| formula | symmetry | system | method | remark | electron effective mass [mₑ] |
|---|---|---|---|---|---|
| trihafnium tetranitride (Hf₃N₄) | I4̄3d, #220 | - | DFT (PBEsol) | - | 0.55 |
| marcasite-type OsAs₂ | - | under biaxial strain of +1.5% in the (010) plane | DFT (PBE) | - | 0.30 |
| ordered Na₀.₅Li₀.₅NbO₃ | R3, #146 | under biaxial strain of +1% in the (0001) plane | PW91 | doubtful: the k-points may have missed a band edge, or a crossing of bands | 1.47 |
| GeBi₂Sb₂Te₇ | P3m1, #156 | under biaxial strain of -2.4% in the (0001) plane | optB88-vdW | doubtful | 0.14 |